Simulation summary

crystal & space group & system & method & remark & result & expt. \\
\hline
cinnabar-type mercury selenide & P3$_{2}$21, No. 154 & biaxially strained by +2.25% in the (0001) plane & PBE & - & calculated band gap 0.7 eV & unstrained HgSe (F-43m): band gap 0.0 eV (zero-gap material) \\
InGaNSb & R3m, No. 160 & biaxially strained by +2.4% in the (0001) plane & MACE-MPA-0 (machine-learned potential) & - & E$_{strain}$ 7.250 meV per atom; average in-plane stress (σ$_{xx}$ + σ$_{yy}$)/2 (tensile > 0) 2.176 GPa & - \\
Ir2Co3Ni & C2/m & -1.2% uniaxial strain along [001] & SevenNet-0 (machine-learned potential) & - & atomic volume 12 Å³ per atom & - \\
Ge$_{2}$Sc$_{2}$Te$_{5}$ & P$\bar{3}$m1, No. 164 & - & PET-OMat-S (machine-learned potential) & without LO-TO splitting & highest Γ-point phonon frequency 238 cm^-1 & - \\
ZnSnN2 & P-4m2 & - & PET-OMat-S+D3(BJ) (machine-learned potential) & - & ΔE vs. R3m order -94.14 meV per atom & - \\
Ga$_{3}$AlO$_{6}$ & Cm, No. 8 & biaxially strained by -0.8% in the (100) plane & PBE & - & largest Ga–ligand distance in the first coordination shell 2.105 Å; relative change in the (100) interplanar spacing 0.940 % & - \\
YInAlN$_{3}$ & I4mm, No. 107 & - & PBE & - & calculated density 6.071 g cm⁻³; average nearest-neighbour interatomic distance 2.100 Å; lattice parameter along the a axis 3.335 Å; unit cell dimension c 13.41 Å; ⟨d$_{NN}$⟩ (Al site, 6-fold coordination) 2.252 Å & - \\
SrLuCuS$_{3}$ & Cmcm, No. 63 & biaxially strained by -1.5% in the (001) plane & PBE & - & calculated band gap 1.3 eV & - \\